Calculated properties

Cr2Ru (Fd-3m), neutral Cr antisite on the Ru site, 24-atom cell, Cr-rich by DFT-HSE06 (remark: doubtful: it includes the strain energy of another functional's geometry) → formation energy 4.70 eV
MgRhCu2 (P4/mmm), neutral vacant Cu site, 32-atom cell, from the pure elements by DFT-PBEsol → formation energy 1.41 eV
LiFeSn2O6 (C2/c), Cd substituting for Fe, 1 in 4 by DFT-HSE06 (remark: not the ground state; doubtful: it includes the strain energy of another functional's geometry) → substitution energy 3.90 eV
Pb2CdTe3 (P-3m1) by HISS → calculated widest gap near the Fermi level 0.624 eV, calculated gap between filled and empty levels 0.624 eV
Y5SnTe4 (I4/m), neutral native Sn interstitial, 30-atom cell, from the pure elements by vdW-DF3-opt2 (remark: doubtful: it includes the strain energy of another functional's geometry) → formation energy 3.03 eV
K2MgGeSe4, (100) film, about 12 Å thick (on the ordered crystal's own axes) by HSEsol → ionization energy 6.46 eV
CoPd2(100) surface (C2/m), 9.7 Å film by DFT-HSE06 → magnetic moment 0.95 μB per atom
SrTiO3(010) surface (P21/m), 5.8 Å film by WC → electron affinity 1.06 eV; vs experiment: SrTiO3 (Pm-3m): electron affinity = 3.9 eV